Calculated properties

| formula | theory | result |
|---|---|---|
| MnAs (10-10)/Mn3Ga (001) stack | r2SCAN+rVV10 | work of separation 2.40 J/m²; shortest interatomic distance across the interface 2.41 Å; ΔΦ (film relative to the substrate) 0.606 eV |
| Pna21 MgSiN2(010) on Pca21 ZrO2(100) | r2SCAN+rVV10 | work of separation 3.28 J/m²; shortest interatomic distance across the interface 1.66 Å; interface dipole barrier -1.04 eV |